DFT results

According to r2SCAN+rVV10 and r2SCAN, InTe (space group R3m) (remark: signs depend on the cell's orientation) has an e15 of 0.05 C/m2, an e22 of -0.02 C/m2, an e31 of 0.02 C/m2 and an e33 of 0.05 C/m2.

According to r2SCAN+rVV10 and r2SCAN, F2O2Se2 (space group C2, No. 5) (remark: signs depend on the cell's orientation) has an e14 of -0.29 C/m2, an e16 of 0.87 C/m2, an e21 of 1.24 C/m2, an e22 of 1.52 C/m2, an e23 of 0.41 C/m2 and an e25 of -0.17 C/m2.

According to r²SCAN, N2OZr2 (space group P1, No. 1) (remark: signs depend on the cell's orientation) has an e21 of -0.04 C/m2, an e22 of 0.02 C/m2, an e23 of 0.16 C/m2, an e24 of -0.01 C/m2, an e25 of -0.04 C/m2 and an e26 of 0.03 C/m2.

At the r2SCAN+rVV10 and r2SCAN level, LiAlTe2 (space group I-42d) (remark: signs depend on the cell's orientation) shows an e14 of 0.05 C/m2 and an e36 of 0.09 C/m2.

According to r2SCAN+U and HSE06, CoTi3Sn2(PO4)6 (space group P1) (remark: signs depend on the cell's orientation) has an e31 of -0.42 C/m2, an e32 of -0.34 C/m2, an e33 of -0.67 C/m2, an e34 of -0.03 C/m2, an e35 of 0.05 C/m2 and an e36 of 0.01 C/m2.

At the r2SCAN+rVV10 and r2SCAN level, AgCd2GaS2Se2 (space group Cm, No. 8) (remark: signs depend on the cell's orientation) shows an e31 of -0.25 C/m2, an e32 of -0.14 C/m2, an e33 of 0.26 C/m2 and an e35 of -0.07 C/m2.

According to r²SCAN, GeSi (space group P-6m2) (remark: signs depend on the cell's orientation) has an e22 of 0.06 C/m2.

According to r²SCAN, AsP3Ru2 (space group Pm, No. 6) (remark: signs depend on the cell's orientation) has an e31 of -0.08 C/m2, an e32 of -0.08 C/m2, an e33 of -0.09 C/m2 and an e35 of 0.00 C/m2.

According to r2SCAN+rVV10 and r2SCAN, HK3OS4W (space group Pmn2_1, No. 31) (remark: signs depend on the cell's orientation) has an e15 of 0.09 C/m2, an e24 of 0.00 C/m2, an e31 of 0.12 C/m2, an e32 of 0.07 C/m2 and an e33 of 0.02 C/m2.

At the r2SCAN+U and HSE06 level, CrGaMn2O6 (space group P1, No. 1) (remark: signs depend on the cell's orientation) shows an e31 of -0.67 C/m2, an e32 of -0.27 C/m2, an e33 of -0.46 C/m2, an e34 of 0.34 C/m2, an e35 of -0.15 C/m2 and an e36 of 0.14 C/m2.

At the r²SCAN level, Na2MgSiO4 (space group Pc) (remark: signs depend on the cell's orientation) shows an e11 of -0.82 C/m2, an e12 of 0.34 C/m2, an e13 of 0.48 C/m2, an e15 of 0.11 C/m2, an e24 of -0.06 C/m2 and an e26 of 0.31 C/m2.

At the r2SCAN+rVV10 and r2SCAN level, Mg2Se4Si (space group I-42m, No. 121) (remark: signs depend on the cell's orientation) shows an e14 of 0.18 C/m2 and an e36 of 0.30 C/m2.

At the r2SCAN+rVV10 and r2SCAN level, GeSb2Te4 (space group R3m) (remark: signs depend on the cell's orientation) shows an e15 of -0.39 C/m2, an e22 of -0.64 C/m2, an e31 of -0.04 C/m2 and an e33 of 0.61 C/m2.

According to r²SCAN, O6Pb2TiZr (space group P4mm, No. 99) (remark: signs depend on the cell's orientation) has an e15 of 6.64 C/m2, an e31 of 0.94 C/m2 and an e33 of 3.21 C/m2.

At the r2SCAN+rVV10 and r2SCAN level, Bi3InTe6 (space group R3m) (remark: signs depend on the cell's orientation) shows an e15 of -1.92 C/m2, an e22 of 2.17 C/m2, an e31 of -0.21 C/m2 and an e33 of -0.23 C/m2.

At the r2SCAN+U and HSE06 level, AsCuNi2O6 (space group R3, No. 146) (remark: signs depend on the cell's orientation) shows an e11 of -0.60 C/m2, an e14 of 0.34 C/m2, an e15 of -1.06 C/m2, an e22 of -0.31 C/m2, an e31 of -0.29 C/m2 and an e33 of -1.38 C/m2.

At the r²SCAN level, LuO6Y3 (space group C2, No. 5) (remark: signs depend on the cell's orientation) shows an e34 of 0.04 C/m2 and an e36 of 0.00 C/m2.

At the r2SCAN+rVV10 and r2SCAN level, AgAlCd2Se4 (space group I-42m, No. 121) (remark: signs depend on the cell's orientation) shows an e14 of -0.29 C/m2 and an e36 of -0.17 C/m2.

According to r2SCAN+rVV10 and r2SCAN, Sn4SeS3 (space group Pm) (remark: signs depend on the cell's orientation) has an e31 of -0.05 C/m2, an e32 of -0.03 C/m2, an e33 of 0.35 C/m2 and an e35 of 0.05 C/m2.

According to r²SCAN, Li2GeF6 (space group P321) (remark: signs depend on the cell's orientation) has an e11 of 0.06 C/m2 and an e14 of -0.10 C/m2.

At the r2SCAN+U and HSE06 level, Cr2InMnO6 (space group P1, No. 1) (remark: signs depend on the cell's orientation) shows an e11 of -0.37 C/m2, an e12 of 0.52 C/m2, an e13 of 0.19 C/m2, an e14 of -0.29 C/m2, an e15 of -0.02 C/m2 and an e16 of -0.20 C/m2.

At the r2SCAN+rVV10 and r2SCAN level, CuIn5Se8 (space group P-42m, No. 111) (remark: signs depend on the cell's orientation) shows an e14 of -0.27 C/m2 and an e36 of -0.20 C/m2.

At the r2SCAN+rVV10 and r2SCAN level, GeO (space group Pca2_1, No. 29) (remark: signs depend on the cell's orientation) shows an e15 of 0.32 C/m2, an e24 of 0.00 C/m2, an e31 of 0.29 C/m2, an e32 of -0.09 C/m2 and an e33 of 0.18 C/m2.

According to r²SCAN, AsRhZr (space group F-43m, No. 216) (remark: signs depend on the cell's orientation) has an e14 of 0.10 C/m2.

At the r2SCAN+U and HSE06 level, BaO8TaV2 (space group P1, No. 1) (remark: signs depend on the cell's orientation) shows an e21 of -0.57 C/m2, an e22 of 0.80 C/m2, an e23 of 0.16 C/m2, an e24 of -0.19 C/m2, an e25 of -0.79 C/m2 and an e26 of 0.81 C/m2.

At the r2SCAN+rVV10 and r2SCAN level, FPS3 (space group Pc, No. 7) (remark: signs depend on the cell's orientation) shows an e11 of -0.18 C/m2, an e12 of -0.09 C/m2, an e13 of 0.02 C/m2, an e15 of -0.04 C/m2, an e24 of -0.05 C/m2 and an e26 of -0.02 C/m2.

According to r2SCAN and HSE06, Cr4MgMnSe8 (space group F-43m, No. 216) (remark: signs depend on the cell's orientation) has an e14 of -0.10 C/m2.

According to r2SCAN+rVV10 and r2SCAN, Sb2Se2S (space group R3m) (remark: signs depend on the cell's orientation) has an e15 of -0.25 C/m2, an e22 of 1.67 C/m2, an e31 of -0.11 C/m2 and an e33 of -0.31 C/m2.

At the r2SCAN+rVV10 and r2SCAN level, Ba2GaScTe5 (space group Cmc2_1, No. 36) (remark: signs depend on the cell's orientation) shows an e15 of 0.08 C/m2, an e24 of -0.04 C/m2, an e31 of 0.08 C/m2, an e32 of 0.33 C/m2 and an e33 of -0.11 C/m2.

At the r²SCAN level, w-BN (space group P6_3mc, No. 186) (remark: signs depend on the cell's orientation) shows an e15 of 0.41 C/m2, an e31 of 0.45 C/m2 and an e33 of -1.21 C/m2.

According to r2SCAN+rVV10 and r2SCAN, Se5SnSr4 (space group I4, No. 79) (remark: signs depend on the cell's orientation) has an e14 of 0.07 C/m2, an e15 of -0.11 C/m2, an e31 of -0.14 C/m2 and an e33 of -0.29 C/m2.

According to r²SCAN, Ca2InAlS5 (space group Cmc21) (remark: signs depend on the cell's orientation) has an e15 of 0.20 C/m2, an e24 of 0.36 C/m2, an e31 of 0.26 C/m2, an e32 of 0.69 C/m2 and an e33 of 0.66 C/m2.